We ran LAK on r²SCAN geometries on a Zn atom (bonded to 5 O; to 4 O without the defect; 2.65 Å from the defect) at interstitial H (charge -1; as a hydroxyl; nearest metals Zn at 2.7 Å, In at 2.7 Å, Ga at 3.0 Å, Ga at 3.1 Å and In at 3.2 Å) in InGaZnO₄ in a low-density amorphous state at 5.24 g/cm³ (remark: such values missed their lab check; a learned potential made the glass; metals trap two of the electrons, and in HSE06 such forms are almost never as stable as charge +1; includes a lasting rearrangement of the glass) and found that its ⁶⁷Zn NQCC (C_Q) is 27.1 MHz.